DFT results

We ran DFT (r2SCAN) on the complex formed by a substitutional Ga impurity and a substitutional Te impurity (Ga_Si–Te_Si) in c-silicon (minimum-energy configuration at every charge state) and found that its defect relaxation volume in charge state +1 at E_F = E_VBM is 16.0 Å^3, its relaxation volume in charge state +1 with the Fermi level at the conduction band minimum is 13.1 Å^3, its dE_f/dε_∥ ((001) biaxial strain, tension positive, charge state +1, E_F = E_VBM) is -122 meV/%, its strain derivative of the defect formation energy for uniaxial stress along [110] (tensile strain positive), charge state +1, E_F at the VBM, minimum over defect orientations is -59 meV/% and its maximum strain derivative of the defect formation energy over orientations, uniaxial tension along [110], charge state +1, Fermi level at the VBM is -55 meV/%.
When a Pd atom occupying a Ga lattice site (Pd_Ga) in zinc-blende gallium arsenide (minimum-energy configuration at every charge state) is calculated with hybrid DFT (HSE06) (remark: the spin is unsure), the defect relaxation volume in charge state +1 at E_F = E_VBM is 0.1 Å^3, the relaxation volume in charge state +1 with the Fermi level at the conduction band minimum is 18.8 Å^3, the (dE_f/dε_∥)_min over orientations, (001) biaxial strain, tension positive, q = +1, E_F = E_VBM is -62 meV/%, the largest (most positive) strain derivative of the formation energy among defect orientations, (001) biaxial tension, charge state +1, Fermi level at the valence band maximum is 30 meV/%, the strain derivative of the defect formation energy for uniaxial stress along [110] (tensile strain positive), charge state +1, E_F at the VBM, minimum over defect orientations is -30 meV/% and the maximum strain derivative of the defect formation energy over orientations, uniaxial tension along [110], charge state +1, Fermi level at the VBM is 15 meV/%.
When interstitial S (S_i) in cobalt monosilicide (CoSi) in P2_13 (alternative low-energy site, S coordinated by 3 Co and 2 Si, 0.85 Å from the nearest ideal Co position, with host Co displaced off-lattice) is calculated with DFT (r2SCAN) (remark: rough, from a coarse k-mesh), the relaxation volume ΔV_rel is 23.3 Å^3.
We ran hybrid DFT (HSE06) on the complex formed by a La atom occupying a Hf lattice site and an Y atom occupying a Hf lattice site (La_Hf–Y_Hf) in hafnium silicate (HfSiO4) in I4_1/amd (minimum-energy configuration at every charge state) (remark: not checked against measurements) and found that its defect relaxation volume in charge state +1 at E_F = E_VBM is 27.5 Å^3 and its relaxation volume in charge state +1 with the Fermi level at the conduction band minimum is 31.4 Å^3.
When C on O's site next to W on In's site in bixbyite In2O3 in Ia-3 (in its lowest form at each charge) is calculated with DD-r2SCAN (remark: not checked against measurements), the defect relaxation volume in charge state +1 at E_F = E_VBM is -1.0 Å^3, the relaxation volume in charge state +1 with the Fermi level at the conduction band minimum is 4.7 Å^3, the dE_f/dε_∥ ((001) biaxial strain, tension positive, charge state +1, E_F = E_VBM) is 12 meV/%, the strain derivative of the defect formation energy for uniaxial stress along [110] (tensile strain positive), charge state +1, E_F at the VBM, minimum over defect orientations is -13 meV/% and the maximum strain derivative of the defect formation energy over orientations, uniaxial tension along [110], charge state +1, Fermi level at the VBM is 21 meV/%.
We ran hybrid DFT (HSE06) on the complex formed by a La atom occupying a Hf lattice site and an Y atom occupying a Hf lattice site (La_Hf–Y_Hf) in polar orthorhombic hafnium oxide in Pca2_1 (minimum-energy configuration at every charge state) (remark: the pair may not be bound; not checked against measurements) and found that its defect relaxation volume in charge state -2 at E_F = E_VBM is 22.2 Å^3, its relaxation volume in charge state -2 with the Fermi level at the conduction band minimum is 19.4 Å^3, its dE_f/dε_∥ ((001) biaxial strain, tension positive, charge state -2, E_F = E_VBM) is -406 meV/% and its formation energy strain slope, uniaxial tension ∥ [100], q = -2, E_F − E_VBM = 0 is -77 meV/%.
When the complex formed by a Ge atom occupying an Al lattice site and a Zr atom occupying an Al lattice site (Ge_Al–Zr_Al) in wurtzite aluminum nitride (minimum-energy configuration at every charge state) is calculated with DFT (r2SCAN) (remark: not checked against measurements), the defect relaxation volume in charge state -1 at E_F = E_VBM is 16.4 Å^3, the relaxation volume in charge state -1 with the Fermi level at the conduction band minimum is 9.7 Å^3, the dE_f/dε_∥ ((001) biaxial strain, tension positive, charge state -1, E_F = E_VBM) is -412 meV/%, the strain derivative of the defect formation energy for uniaxial stress along [100] (tensile strain positive), charge state -1, E_F at the VBM, minimum over defect orientations is -148 meV/% and the maximum strain derivative of the defect formation energy over orientations, uniaxial tension along [100], charge state -1, Fermi level at the VBM is -146 meV/%.
When diffusion of interstitial Cl in iridium monosilicide (IrSi) in Pnma (highest saddle point for 3D diffusion, Cl coordinated by 2 Si and 2 Ir, host Si displaced from lattice sites) is calculated with DFT (r2SCAN) (remark: rough, from a coarse k-mesh), the relaxation volume ΔV_rel is 23.8 Å^3.
We ran DFT (r2SCAN) on vanadium (V, which isn't a vacancy) on Ge's site in rutile GeO2 in P42/mnm (in its lowest form at each charge) (remark: not checked against measurements) and found that its defect relaxation volume for q = 0 is 1.5 Å^3.
When Ge on Al's site next to Si on Al's site in alpha-Al2O3 in R-3c (in its lowest form at each charge) is calculated with hybrid DFT (HSE06) (remark: not checked against measurements), the defect relaxation volume for q = 0 is 8.5 Å^3, the rate of change of formation energy with (001) in-plane biaxial tensile strain at charge 0 is -263 meV/% and the strain derivative of the defect formation energy under uniaxial tension along [100], charge state 0 is -92 meV/%.
We ran DFT (PBEsol) on interstitial Zr (Zr_i) in disilicon dinitride oxide (Si2N2O) in Cmc2_1 (in the lowest-energy configuration along its migration path) (remark: not checked against measurements) and found that its defect relaxation volume in charge state +2 at E_F = E_VBM is -2.0 Å^3 and its relaxation volume in charge state +2 with the Fermi level at the conduction band minimum is 18.7 Å^3.
We ran DD-r2SCAN on the complex formed by a N atom occupying an O lattice site and a N atom occupying an O lattice site (N_O–N_O) in cubic scandium oxide (minimum-energy configuration at every charge state) (remark: not checked against measurements) and found that its defect relaxation volume in charge state +1 at E_F = E_VBM is 2.9 Å^3 and its relaxation volume in charge state +1 with the Fermi level at the conduction band minimum is 4.2 Å^3.
When Y on Zr's site next to interstitial H in HfZrO4 in Pc (an ordered alloy, in its lowest form at each charge) is calculated with DFT (r2SCAN) (remark: not checked against measurements), the defect relaxation volume in charge state -2 at E_F = E_VBM is 9.2 Å^3, the relaxation volume in charge state -2 with the Fermi level at the conduction band minimum is 5.0 Å^3, the dE_f/dε_∥ ((001) biaxial strain, tension positive, charge state -2, E_F = E_VBM) is -68 meV/% and the formation energy strain slope, uniaxial tension ∥ [100], q = -2, E_F − E_VBM = 0 is 30 meV/%.
We ran DD-r2SCAN on the complex formed by a Cu atom occupying a Zn lattice site and a Ga atom occupying a Zn lattice site (Cu_Zn–Ga_Zn) in wurtzite zinc oxide (minimum-energy configuration at every charge state) (remark: not checked against measurements) and found that its defect relaxation volume in charge state +1 at E_F = E_VBM is 0.7 Å^3, its relaxation volume in charge state +1 with the Fermi level at the conduction band minimum is 3.2 Å^3, its dE_f/dε_∥ ((001) biaxial strain, tension positive, charge state +1, E_F = E_VBM) is -45 meV/%, its strain derivative of the defect formation energy for uniaxial stress along [100] (tensile strain positive), charge state +1, E_F at the VBM, minimum over defect orientations is -20 meV/% and its maximum strain derivative of the defect formation energy over orientations, uniaxial tension along [100], charge state +1, Fermi level at the VBM is -7 meV/%.
We ran HSEsol on the complex formed by a F atom occupying an O lattice site and an Y atom occupying a Zr lattice site (F_O–Y_Zr) in zircon (ZrSiO4) (minimum-energy configuration at every charge state) (remark: not checked against measurements) and found that its defect relaxation volume in charge state +1 at E_F = E_VBM is 8.7 Å^3 and its relaxation volume in charge state +1 with the Fermi level at the conduction band minimum is 12.8 Å^3.
We ran DFT (PBEsol) on interstitial He (He_i) in rhombohedral lanthanum aluminate (in the lowest-energy configuration along its migration path) (remark: rough, as the host's stress is far from linear; depends on the cell's size; not checked against measurements) and found that its defect relaxation volume for q = 0 is 5.8 Å^3.
We ran DFT (r2SCAN) on Bi on Sn's site in rutile SnO2 in P42/mnm (in its lowest form at each charge) (remark: not checked against measurements) and found that its defect relaxation volume in charge state +1 at E_F = E_VBM is 3.3 Å^3, its relaxation volume in charge state +1 with the Fermi level at the conduction band minimum is 11.8 Å^3, its dE_f/dε_∥ ((001) biaxial strain, tension positive, charge state +1, E_F = E_VBM) is -27 meV/% and its formation energy strain slope, uniaxial tension ∥ [100], q = +1, E_F − E_VBM = 0 is -5 meV/%.
When P trapped at a vacancy of Al in Mo3Al in Pm-3n (P coordinated by 12 Mo) is calculated with DFT (r2SCAN) (remark: rough, from a coarse k-mesh), the relaxation volume ΔV_rel is -3.4 Å^3.
We ran DFT (r2SCAN) on diffusion of interstitial P in Ru2Al3 in I4/mmm (highest saddle point for 3D diffusion, P coordinated by 2 Al and 4 Ru, host Al displaced from lattice sites) (remark: rough, from a coarse k-mesh) and found that its relaxation volume ΔV_rel is 23.1 Å^3.
When B on Si's site next to interstitial C in 4H-SiC in P63mc (in its lowest form at each charge) is calculated with DFT (r2SCAN) (remark: not checked against measurements), the defect relaxation volume in charge state +1 at E_F = E_VBM is 2.3 Å^3, the relaxation volume in charge state +1 with the Fermi level at the conduction band minimum is 2.7 Å^3, the dE_f/dε_∥ ((001) biaxial strain, tension positive, charge state +1, E_F = E_VBM) is -127 meV/%, the strain derivative of the defect formation energy for uniaxial stress along [100] (tensile strain positive), charge state +1, E_F at the VBM, minimum over defect orientations is -113 meV/% and the maximum strain derivative of the defect formation energy over orientations, uniaxial tension along [100], charge state +1, Fermi level at the VBM is 74 meV/%.
When the complex formed by a C atom occupying an O lattice site and a Ga atom occupying a Zr lattice site (C_O–Ga_Zr) in monoclinic zirconia (minimum-energy configuration at every charge state) is calculated with DFT (r2SCAN) (remark: not checked against measurements), the defect relaxation volume in charge state -3 at E_F = E_VBM is 12.8 Å^3, the relaxation volume in charge state -3 with the Fermi level at the conduction band minimum is 12.4 Å^3, the dE_f/dε_∥ ((001) biaxial strain, tension positive, charge state -3, E_F = E_VBM) is -156 meV/% and the formation energy strain slope, uniaxial tension ∥ [100], q = -3, E_F − E_VBM = 0 is -205 meV/%.
When Ge on Y's site next to Si on Y's site in cubic Y2O3 in Ia-3 (in its lowest form at each charge) is calculated with DD-r2SCAN (remark: not checked against measurements), the defect relaxation volume for q = 0 is -9.1 Å^3, the lowest (most negative or least positive) strain derivative of the formation energy among defect orientations, (001) biaxial tension, q = 0 is 35 meV/%, the max. slope of formation energy vs. (001) biaxial tensile strain across orientational variants of the defect, charge 0 is 119 meV/%, the strain sensitivity of the defect formation energy under [110] uniaxial tensile stress, signed minimum over orientations (q = 0) is 2 meV/% and the dE_f/dε for uniaxial stress ∥ [110] (ε > 0 in tension, q = 0, max. over orientations) is 76 meV/%.
When the Mg–vacancy pair (Mg_Nb–V_Nb) in bcc niobium (in the lowest-energy configuration along its migration path) is calculated with DFT (PBEsol) (remark: a rival form or path lies close; this method missed its lab check), the relaxation volume ΔV_rel is -5.7 Å^3.
We ran DD-r2SCAN on an As atom occupying a Ga lattice site (As_Ga) in zinc-blende gallium phosphide (minimum-energy configuration at every charge state) (remark: the same atoms are lower as another defect; not checked against measurements) and found that its defect relaxation volume in charge state +2 at E_F = E_VBM is 4.3 Å^3, its relaxation volume in charge state +2 with the Fermi level at the conduction band minimum is -1.4 Å^3, its dE_f/dε_∥ ((001) biaxial strain, tension positive, charge state +2, E_F = E_VBM) is -28 meV/% and its formation energy strain slope, uniaxial tension ∥ [110], q = +2, E_F − E_VBM = 0 is -14 meV/%.
We ran DD-r2SCAN on C on O's site next to Zr on Si's site in alpha-quartz SiO2 in P3221 (in its lowest form at each charge) (remark: depends on the cell's size; not checked against measurements) and found that its defect relaxation volume in charge state +2 at E_F = E_VBM is 5.0 Å^3, its relaxation volume in charge state +2 with the Fermi level at the conduction band minimum is 46.4 Å^3, its dE_f/dε_∥ ((001) biaxial strain, tension positive, charge state +2, E_F = E_VBM) is -65 meV/%, its strain derivative of the defect formation energy for uniaxial stress along [100] (tensile strain positive), charge state +2, E_F at the VBM, minimum over defect orientations is -154 meV/% and its maximum strain derivative of the defect formation energy over orientations, uniaxial tension along [100], charge state +2, Fermi level at the VBM is 68 meV/%.
When P trapped at a vacancy of Si in rhodium silicide (RhSi) in Pnma (P coordination: 6 Rh + 2 Si) is calculated with DFT (r2SCAN) (remark: rough, from a coarse k-mesh), the relaxation volume ΔV_rel is -0.1 Å^3.
We ran DFT (r2SCAN) on the rearranged defect that began as C on Nb's site in triniobium aluminide (Nb3Al) in Pm-3n (remark: the lattice has imaginary phonons in one or more functionals; a host atom left its site as it relaxed; may depend on the cell's size) and found that its Ω_rel (supercell size: 216 sites) is -6.1 Å^3, its minimum interatomic distance between the defect atom and Al is 2.02 Å, its displacement of the C defect atom from its original site is 1.27 Å and its Bader net charge of the carbon atom forming the defect is -2.08 e.
We ran hybrid DFT (HSE06) on the complex formed by a Ca atom occupying a Ga lattice site and a Si atom occupying a Ga lattice site (Ca_Ga–Si_Ga) in beta-gallium oxide (minimum-energy configuration at every charge state) (remark: not checked against measurements) and found that its defect relaxation volume for q = 0 is 7.7 Å^3, its rate of change of formation energy with (001) in-plane biaxial tensile strain at charge 0 is -166 meV/% and its strain derivative of the defect formation energy under uniaxial tension along [100], charge state 0 is -50 meV/%.
We ran RPBE on the Au–vacancy pair (Au_Al–V_Al) in face-centered cubic aluminum (in the lowest-energy configuration along its migration path) (remark: a rival form or path lies close; the same calculation in PBEsol missed its lab check) and found that its relaxation volume ΔV_rel is -5.2 Å^3.
We ran DFT (r2SCAN) on interstitial O next to a vacancy of Al in Al3Y in P63/mmc (in a hole beside the vacant site) and found that its Ω_rel (supercell size: 288 sites) is -0.1 Å^3, its minimum interatomic distance between the defect atom and Al is 1.87 Å, its O–vacancy-centre distance is 2.42 Å and its Bader net charge of the oxygen atom forming the defect is -1.73 e.
We ran DFT (r2SCAN) on Bi on Ge's site next to In on Ge's site in diamond-cubic Ge in Fd-3m (in its lowest form at each charge) and found that its defect relaxation volume for q = 0 is 27.2 Å^3, its rate of change of formation energy with (001) in-plane biaxial tensile strain at charge 0 is -159 meV/%, its strain sensitivity of the defect formation energy under [110] uniaxial tensile stress, signed minimum over orientations (q = 0) is -82 meV/% and its dE_f/dε for uniaxial stress ∥ [110] (ε > 0 in tension, q = 0, max. over orientations) is -73 meV/%.
When Be on Al's site next to a vacancy of As in zinc-blende AlAs in F-43m (in its lowest form at each charge) is calculated with DFT (r2SCAN) (remark: not checked against measurements), the defect relaxation volume in charge state +2 at E_F = E_VBM is 6.8 Å^3, the relaxation volume in charge state +2 with the Fermi level at the conduction band minimum is 0.5 Å^3, the dE_f/dε_∥ ((001) biaxial strain, tension positive, charge state +2, E_F = E_VBM) is -34 meV/%, the strain derivative of the defect formation energy for uniaxial stress along [110] (tensile strain positive), charge state +2, E_F at the VBM, minimum over defect orientations is -21 meV/% and the maximum strain derivative of the defect formation energy over orientations, uniaxial tension along [110], charge state +2, Fermi level at the VBM is -12 meV/%.